α-quartz SiO2 (P3221), Mg on Si's site next to interstitial H, charge 0, spin 1/2, about C1 symmetry, nucleus: Si with 4 O at 1.61 Å, 1.61 Å from the atom with the most spin
functional: DFT-HSE06
remark: the isotropic part lacks core polarization
²⁹Si HFC Axx (principal value of smallest magnitude): 19.2 MHz
middle principal silicon-29 HFC value by magnitude: 20.3 MHz
²⁹Si A-tensor eigenvalue of greatest magnitude: 21.6 MHz

diamond cubic Si, nearest-neighbor As(Si)–Zn(Si) pair, charge +1, spin 1, about C3v symmetry, nucleus: Si with 4 Si at 2.35 to 2.37 Å, 3.86 Å from the atom with the most spin, mean of 6 alike
functional: DFT-HSE06
remark: the ground state is unsure; probably depends on the cell's size; the isotropic part lacks core polarization
²⁹Si HFC Axx (principal value of smallest magnitude): 1.54 MHz
middle principal silicon-29 HFC value by magnitude: 2.25 MHz
²⁹Si A-tensor eigenvalue of greatest magnitude: -4.96 MHz

4H-SiC (P63mc), Mg on Si's site next to interstitial H, 4H polytype, charge +1, spin 1, on the quasi-cubic site of Si, about Cs symmetry, nucleus: Si with 4 C at 1.85 to 1.90 Å, 3.74 Å from the atom with the most spin
functional: DFT-HSE06
remark: the isotropic part lacks core polarization
²⁹Si HFC Axx (principal value of smallest magnitude): 10.4 MHz
middle principal silicon-29 HFC value by magnitude: 10.4 MHz
²⁹Si A-tensor eigenvalue of greatest magnitude: 10.9 MHz

β-Si3N4, nearest-neighbor Ge(Si)–V(N) pair, charge 0, spin 1/2, on the N site with 3 Si at a mean 1.73 Å, about Cs symmetry, nucleus: Si with 3 N at 1.72 to 1.74 Å, with the most spin
functional: DFT-HSE06
remark: the isotropic part lacks core polarization
²⁹Si HFC Axx (principal value of smallest magnitude): -508 MHz
middle principal silicon-29 HFC value by magnitude: -508 MHz
²⁹Si A-tensor eigenvalue of greatest magnitude: -616 MHz